First-principles data

Crystal & Symmetry & System & Theory & Result & expt. \\
\hline
MgMn$_2$Ni$_3$Sb$_3$ & Imm2 & - & r²SCAN & density 7.14 g/cm³; energy above competing phases 11 meV/atom; cohesive energy 3.70 eV/atom; states at Fermi level 0.37 per eV per atom & - \\
VMo$_3$O$_6$ & R3 & - & r²SCAN & volume 10.6 Å³/atom & - \\
Gd2NiPt & Amm2 & - & r²SCAN & largest atomic moment 7.16 μB; magnetisation 2.00 T; size of the spin polarisation at Fermi level 7 %; lead of parallel spins over the best other order 11 meV per magnetic atom & - \\
BiAlO$_3$ & Cm & wavelength: 1064 & at 1064 nm, r2SCAN carried to HSE06's gap by Miller's rule & largest phase-matched effective d at 1064 nm 6.80 pm/V; phase-matched d²/n³ at 1064 nm 3.775 pm²/V²; powder's d at 1064 nm 6.56 pm/V; largest d for like polarisations at 1064 nm 9.72 pm/V & - \\
C$_4$S$_6$ & P$\bar{1}$ & - & HSE06 & calculated band gap 1.41 eV & - \\
LaYI$_3$ & C2/m & - & r2SCAN+rVV10 & density 5.18 g/cm³; cohesive energy 3.96 eV/atom & - \\
SrMn$_2$O$_4$ & Ama2 & - & r²SCAN & net magnetic moment 0.00 μB/atom & - \\
K2S2 & P-62m & - & DD-r2SCANH & excess of the least direct gap over the band gap by DD-r2SCANH 0.41 eV & - \\
AcAl$_2$Si$_2$ & P4/nmm & - & r²SCAN & net magnetic moment 0.00 μB/atom & - \\
Cs$_2$AgBiBr$_6$ & Fm$\bar{3}$m & - & r²SCAN & bulk modulus 25 GPa & bulk modulus = 27.3 GPa \\
Rb$_3$Au$_3$Bi$_2$ & R$\bar{3}$m & - & r²SCAN & density 7.60 g/cm³; energy above competing phases -35 meV/atom & - \\
LaTeI & Pmmn & - & HSE06 & calculated least direct gap 2.61 eV & - \\